At the DFT (r2SCAN) level, F6MgTa (space group C2/m, no. 12) shows an average Mg Bader charge of 1.81 e, an average Ta Bader charge of 2.84 e and an average F Bader charge of -0.78 e.
At the DFT (r2SCAN) level, AlFr2H6Na (space group Fm-3m, no. 225) shows an average Fr Bader charge of 0.76 e, an average Na Bader charge of 0.86 e, an average Al Bader charge of 2.31 e and an average H Bader charge of -0.78 e.
At the DFT (r2SCAN) level, Al3Ba2Ga2Sr (space group P6_3/mmc, no. 194) shows an average Ba Bader charge of 1.02 e, an average Sr Bader charge of 1.31 e, an average Ga Bader charge of -1.60 e and an average Al Bader charge of -0.05 e.
According to DFT (r2SCAN), InS2Tl (space group R-3m, no. 166) has an average Tl Bader charge of 0.61 e, an average In Bader charge of 1.43 e and an average S Bader charge of -1.02 e.